Simulation summary

## gas-phase reaction Sn(CH3)3(NH2) + NH3 → Sn(CH3)2(NH2)2 + CH4
CCSD(T)//ωB97X-D3(BJ) results
remark: the same calculation in ωB97M-V missed its lab check on activation energies; its basis overbinds saddles with such heavy atoms, so the barrier is probably too low
activation enthalpy at 298 K (from separated reactants, singlet path): 162.0 kJ/mol

## all-amorphous HfO2-on-In2O3 stack, O atom (bonded to 3 In at 2.04 to 2.11 Å; 2.9 Å from the defect's centre; 3.2 Å into the amorphous In2O3 from the interface) at an In vacancy with added 3 H (charge 0; 3.4 Å into the amorphous In2O3 from the interface) in a stack
PBEsol ΔSCF on HSE06 geometries results
remark: atoms' shifts narrowly missed their lab check; one small model of the interface; includes a wider rearrangement of the stack
core-level O 1s binding-energy shift (relative to the mean line inside the amorphous In2O3 without the defect): -0.33 eV
initial-state part of the O 1s shift (relative to the mean line inside the amorphous In2O3 without the defect): -0.46 eV
final-state (screening) part of the O 1s shift (relative to the mean line inside the amorphous In2O3 without the defect): 0.13 eV

## reaction Ir(C2H4)2(acac)* → Ir(C2H4)2* + acac* on Ir(211) precovered with 1.6 acac per nm², 1.82 nm² cell, acac: acetylacetonate
harmonic transition-state theory on optB88-vdW//rev-vdW-DF2 results
remark: the same calculation in rev-vdW-DF2 missed its lab check on clean surfaces' barriers; the layer has a lower arrangement that the search missed; the layer rearranges into a higher form than its reference, and a lower one may exist; the search may have missed a lower arrangement of the layer; DFT didn't follow the whole path; may be too fast, as any rise to the separated fragments isn't counted
log10 of the forward rate constant in s⁻¹ (200 °C): 7.4
log10 of the forward rate constant in s⁻¹ (300 °C): 8.0
log10 of the forward rate constant in s⁻¹ (400 °C): 8.5
log10 of the reaction probability per collision from the gas (300 °C, if the layer doesn't block it): 0.0

## Si0.5Ge0.5(100)-(2×1), with one Cl on each dimer atom, one impact of a neutral 15 eV Ar atom, incident along the normal, aimed at a point 0.1 Å from the highest Si atom, on a line that passes 0.64 Å from Cl 1.9 Å above the top and 0.10 Å from Si at the top, slab at 0 K
r2SCAN molecular dynamics results
remark: one trajectory, not a mean
greatest depth of the Ar (below the host's highest atom, negative above it): -2.80 Å
closest approach of the projectile to any Cl atom: 1.83 Å
closest approach of the projectile to any Ge atom: 3.20 Å
closest approach of the projectile to any Si atom: 3.28 Å
greatest recoil energy of any of the slab's Si atoms: 2.30 eV
greatest recoil energy of any of the slab's Ge atoms: 1.03 eV

## amorphous In-Ga-Zn oxide (In:Ga:Zn = 10:1:1), O atom (bonded to 3 In and 1 Zn; 2.77 Å from the defect) at interstitial H (charge -1; as H on metal; nearest metals In at 1.8 Å, Zn at 2.2 Å, In at 2.8 Å, In at 3.2 Å and In at 3.2 Å)
r2SCAN results
remark: such values missed their lab check; a learned potential made the glass; usually not the lowest form at this charge; includes a lasting rearrangement of the glass
quadrupole coupling C_Q of ¹⁷O: 2.46 MHz
field-gradient asymmetry η: 0.61

## bulk InSb (F-43m) in which 1.56% of the antimony sites are occupied by silicon (impurity density 2.3×10²⁰ cm⁻³), regular array of uncharged dopant atoms, r2SCAN+rVV10-optimized cell of the undoped host, spin-orbit effects omitted
TASK on r2SCAN geometries results
remark: not checked against measurements
band velocity relative to the undoped band's (corrected for the array's band folding, at the Fermi surface): 0.99
spectral weight kept by the unfolded band (at the Fermi surface): 99 %
share of the band on Si (at the Fermi surface): 0.9 %
share of the band on the replaced atom before doping (at the Fermi surface): 1.3 %

## threefold-coordinated Ge with two O and one Ge neighbours and an unpaired dangling bond, near the GeO2/Ge(001) interface (model 2), 1.1 Å into the amorphous GeO2 from interface 1, total charge 0, reaction: Ge-H + H2O → Ge-OH + H2
r2SCAN results
remark: one path at one site in one model; an end point may not be fully relaxed; not checked against measurements
energy of the initial state relative to the neutral passivated site alone and H2O in the gas: -0.18 eV
energy of the transition state relative to the neutral passivated site alone and H2O in the gas: 1.43 eV
energy of the final state relative to the neutral passivated site alone and H2O in the gas: 0.15 eV

## the reaction SiH3N(CH3)2* → SiH2N(CH3)2* + H* on Si-terminated NiSi2(111) precovered with 8.7 Cl per nm², 1.15 nm² cell
harmonic transition-state theory on optB88-vdW//rev-vdW-DF2 results
remark: the same calculation in rev-vdW-DF2 missed its lab check on clean surfaces' barriers; the surface itself rearranges; the layer rearranges into a higher form than its reference, and a lower one may exist; may be too fast, as any rise to the separated fragments isn't counted
log10 of the forward rate constant in s⁻¹ (200 °C): -3.8
log10 of the forward rate constant in s⁻¹ (300 °C): -1.1
log10 of the forward rate constant in s⁻¹ (400 °C): 0.7
log10 of the reaction probability per collision from the gas (300 °C, if the layer doesn't block it): -12.9

## aqueous cleavage of the Si-N bond of the silicon oxynitride cluster model Si(OSiH3)(NH2)2-NHSiH3 by two HF, 3 more waters included explicitly, 1 mol dm⁻³ etchant with its components already associated, proceeds associatively
ωB97M-V/SMD//B3LYP-D4 results
remark: this method missed its lab check
electronic energy of the reactant complex relative to the separated reactants: -75.6 kJ/mol
electronic energy of the first transition state relative to the separated reactants (Si-F forms): -64.0 kJ/mol
electronic energy of the first intermediate relative to the separated reactants (adduct): -121.6 kJ/mol
electronic energy of the second transition state relative to the separated reactants (2 H transfers): -110.7 kJ/mol
electronic energy of the second intermediate relative to the separated reactants (adduct): -150.9 kJ/mol
electronic energy of the third transition state relative to the separated reactants (Si-O forms): -126.6 kJ/mol

## an extra Ag atom in hydrogenated amorphous silicon carbonitride (SiCN:H) with 21% H, charge 0, mean over cells
HSE06 on r2SCAN geometries results
remark: not checked against measurements; the glass is a bond-switching model; charge or spin leaves the guest in some cells; the guest binds to a flaw of the glass in some cells; a lower path may be missing
barrier to migrate 10 Å from its lowest site: 2.09 eV

## monoclinic Ga2O3, complex of Li replacing Ga and an O vacancy, mean bond lengths 1.91 Å to the 3 Ga neighbours of the O site and 2.00 Å to the 6 O neighbours of the Ga site, net magnetization 1 μB at charge -1 and 0 μB at charge -2, metastable configuration of charge -2
HISS + one-dimensional multiphonon theory with HSE06 coupling results
remark: one charge is never the lowest (negative U); one vibration describes it poorly; such values missed their lab check badly, and real capture can be far faster
direct multiphonon capture cross-section at 300 K (electron capture at charge -1): 2.7e-15 cm²

## C in Fd-3m, Ru on C's site, charge -1, spin 1/2, about C3v symmetry
PBEsol on HSE06 geometries results
net spin on all the C atoms: 0.77 electrons
net spin on all the Ru atoms: 0.24 electrons

## a-ZnSnO3, reaction Sn-O + HF → Sn-F + H-O of one molecule with one Sn-O bond, before adsorption, representative 2.04 Å Sn–O bond, attacked Sn with 6 O neighbours, leaving O with 2 Sn + 1 Zn neighbours at 127°, 128° to the bond
r2SCAN+rVV10 results
remark: a learned potential made the glass
Bader charge of the attacked Sn: 2.52 e
Bader charge of the leaving O: -1.26 e

## amorphous mixed oxide of indium, gallium and zinc in the atomic proportions 5:1:6, metal with a share of the trapped electrons at an O vacancy holding one H (charge -1; with two electrons trapped on metals)
HSE06 on r2SCAN geometries results
remark: such values missed their lab check; a learned potential made the glass; most sites may ionize in a larger cell; most sites are probably less stable than at charge +1
size of the quadrupole coupling C_Q of ⁷¹Ga (highest of 5 sites where that is Ga): 51.0 MHz
scatter (1σ) of the size of the quadrupole coupling C_Q of ⁷¹Ga (over 5 sites where that is Ga): 14.3 MHz

## non-crystalline Ga-Zn oxide of metal composition Ga:Zn = 2:1, O atom (neighbours Ga at 1.85 Å (which has 4 O), Zn at 1.94 Å (4 O), Zn at 2.09 Å (4 O), Zn at 2.14 Å (2 O); 2.93 Å from the defect) at an O vacancy (charge 0; the missing O was bonded to 1 Ga and 2 Zn; nearest metals Zn at 1.3 Å, Ga at 1.8 Å, Zn at 2.8 Å, Ga at 3.0 Å and Zn at 3.1 Å)
r2SCAN with half a core hole results
remark: such values missed their lab check; a learned potential made the glass; includes a lasting rearrangement of the glass
shift of the onset of the O K-edge absorption (relative to the same atom without the defect): -0.26 eV
shift of the centroid of the O K-edge absorption (relative to the same atom without the defect): -0.36 eV

## reaction Mo(CH2CHCH2)Cp(CO)2* → MoCp(CO)2* + CH2CHCH2* on Mo(321) precovered with 10.8 NH per nm², slab cell with a surface area of 1.67 nm²
optB88-vdW//rev-vdW-DF2 results
remark: the same calculation in rev-vdW-DF2 missed its lab check on clean surfaces' barriers; the clean surface was searched harder than the layer; only an estimate, as no saddle converged; it binds differently on the clean surface; the clean surface's value is doubtful
energy of the transition state less that on the clean surface, both relative to the gas: 4.97 eV